Simulation summary

Calculations on the gas-phase oxidative addition IrCl(CO)3 + SiH2Cl2 → Ir(SiH2Cl)Cl2(CO)3 with ωB97X-D3(BJ) yield a Hirshfeld charge on the Ir in the first reactant of 0.00 e, a Si-Cl distance (reacting bond in the second reactant) of 2.04 Å, a Si-Cl Mayer bond order (reacting bond in the second reactant) of 1.18 and a Hirshfeld charge on the Si in the second reactant of 0.35 e.